Calculated properties

Within DD-PBE0 on HSE06 geometries, a substitutional beryllium atom (BeSi) in diamond cubic Si in Fd-3m, #227 (charge -1, spin 1/2, about Cs symmetry, nucleus: Si with 4 Si at 2.36 to 2.37 Å, 5.8 Å from the atom with the most spin) (remark: probably depends on the cell's size) is found to have a spin-up minus spin-down electron count in the atom's Voronoi cell of 0.025 electrons.

an O vacancy with 2 H atoms added near the interface between Al2O3 and GaN(0001) (0.8 Å into amorphous Al2O3 from interface 1 (Ga face, (0001), of GaN)) was studied in r2SCAN (remark: one site in one model; a lower structure may be missing; not checked against measurements), where its energy required to remove 2 H as free atoms, with the charge staying at +2 equals 5.24 eV and its dissociation energy into 2 free H atoms, Fermi level at midgap of GaN equals 5.24 eV.

Ru(C2H5)Cp(CO)2 adsorbed on Ru(10-11) was studied in r²SCAN+rVV10//rev-vdW-DF2 (remark: the same calculation in rev-vdW-DF2 missed its lab check on binding energies; some starts fell apart, so it may be short-lived), where its adsorption Gibbs free energy ΔG_ads(T, p) at T = 200 °C and p = 10 Pa, harmonic approximation equals -2.66 eV, its adsorption Gibbs free energy ΔG_ads(T, p) at T = 300 °C and p = 10 Pa, harmonic approximation equals -2.32 eV and its adsorption Gibbs free energy ΔG_ads(T, p) at T = 400 °C and p = 10 Pa, harmonic approximation equals -2.00 eV.

Within r²SCAN on HSE06 geometries, the oxygen-yttrium pair (ON–YAl) in wurtzite AlN in P63mc, #186 (charge 0, spin 1/2, about C1 symmetry, nucleus: N with 4 Al at 1.87 to 1.90 Å, 1.9 Å from the atom with the most spin) (remark: this charge is never the stable one; in a test radical the isotropic part was over 25% off the all-electron value) is found to have an isotropic hyperfine parameter A_iso of ¹⁴N of 37.8 MHz and a ¹⁴N dipolar HFCC A_dip (A∥ = A_iso + 2A_dip) of 2.20 MHz.

V_P near the interface of pseudomorphic In0.5Ga0.5As on InP(001) (InP side of interface 1, depth 8.2 Å, 4 In first neighbours) was studied in HISS (remark: one site in one model; a metastable level in HSE06; the same calculation in HSE06 missed its lab check), where its thermodynamic charge transition level ε(0/-1) referenced to the In0.5Ga0.5As valence band maximum equals 0.73 eV.

Within PBEsol + non-self-consistent spin-orbit coupling on rescaled r²SCAN geometries, an isolated [100] nanowire with a diameter of 1.52 nm, made of cubic OsSi in Pm-3m, #221 (Os21Si21 per period, 42 atoms in total) is found to have a N(E_F) of 0.457 states/(eV atom).

the reaction SiHCH3* → SiCH3* + H* on Mo/Si-terminated tetragonal MoSi2(110) was studied in r²SCAN+rVV10//rev-vdW-DF2 (remark: the same calculation in rev-vdW-DF2 missed its lab check; no saddle was found on the path; the top lies below the separated reactants or products), where its E_max(proposed path) − E(adsorbed reactant) equals 0.08 eV.

Within r²SCAN with HSE06 band edges, a lithium interstitial (Li_i) in luzonite-type Ga0.75Al0.25As (ordered phase of the alloy, optimal growth conditions for incorporation, Li chemical potential -0.87 eV relative to its elemental reference) (remark: a lower state may be missing; not checked against measurements) is found to have an E_form at the VBM (q = +1) of -0.37 eV and an E_form (E_F at midgap) of 0.47 eV.

Within r2SCAN, an In atom (with a share of the trapped electrons; neighbours O at 2.08, 2.11 and 2.14 Å; nearest metal In at 2.76 Å; 1.56 Å from the defect) at an O vacancy with one H 3.6 Å away (charge -1; as H on metal; the missing O was bonded to 2 In and 1 Zn; the metals nearest to the vacant site are In at 1.6 Å, In at 2.1 Å, In at 2.2 Å, Zn at 2.6 Å and Zn at 3.1 Å) in amorphous oxide with a metal composition of In:Ga:Zn = 3:1:1 (remark: such values missed their lab check, which had only other elements; a learned potential made the glass; it may ionize in a larger cell; metals trap two of the electrons, and in HSE06 such forms are almost never as stable as charge +1) is found to have a ¹¹⁵In NMR quadrupolar coupling parameter C_Q of 284 MHz and an asymmetry parameter η of the electric field gradient tensor of 0.70.

C2H6 adsorbed on Al-terminated Ni2Al3(10-11) was studied in detailed balance with unit sticking on rev-vdW-DF2 (remark: this method missed its lab check on binding energies), where its log10(k_d/s⁻¹) for desorption at 200 °C equals 11.6, its log10(k_d/s⁻¹) for desorption at 300 °C equals 11.8 and its log10(k_d/s⁻¹) for desorption at 400 °C equals 12.0.

a Si dangling bond back-bonded to three O atoms near the SiO2/Si(001) interface (3.1 Å into the amorphous SiO2 from interface 1, total charge 0, reaction: Si-Cl + H2O → Si-OH + HCl) was studied in r²SCAN+rVV10 (remark: one path at one site in one model; the top is that of the reactants' approach, before the bond breaks; not checked against measurements), where its transition-state energy relative to the isolated neutral passivated site and gas-phase H2O equals 0.34 eV.

oxygen vacancy near the Al2O3/Ge(001) interface (depth 6.0 Å in a-Al2O3 from interface 1, top Ge(001) face/Al2O3, site bound to 3 Al) was studied in TASK (remark: one site in one model; shallow levels aren't counted; includes a wider rearrangement of the stack; a lower structure may be missing), where its Fermi-level-independent charge state within the band gap of Ge equals 2 e.